Calculated properties

Al2O3 on Si(001), O vacancy (charge 0; 3.8 Å into the amorphous Al2O3 from the interface; nearest its centre are Al at 1.3 Å, Al at 1.5 Å and O at 2.4 Å) in a stack by PBEsol on HSE06 geometries (remark: atoms' shifts narrowly missed their lab check; one small model of the interface; includes a wider rearrangement of the stack) => defect-induced initial-state Al 2p CLS of a single atom at 1.3 Å from the centre of the defect 0.06 eV, defect-induced initial-state Al 2p CLS of a single atom at 1.5 Å from the centre of the defect -0.60 eV, defect-induced initial-state O 1s CLS of a single atom at 2.4 Å from the centre of the defect -0.59 eV, defect-induced O 1s XPS binding energy shift in the initial-state approximation for the one atom of the lower-valued of 2 types located 2.6 Å from the center of the defect -0.68 eV, initial-state O 1s BE shift due to the defect for the atom with the higher of 2 distinct values 2.6 Å from its center -0.20 eV, defect-induced O 1s XPS binding energy shift in the initial-state approximation for the one atom of the lower-valued of 2 types located 2.7 Å from the center of the defect -0.17 eV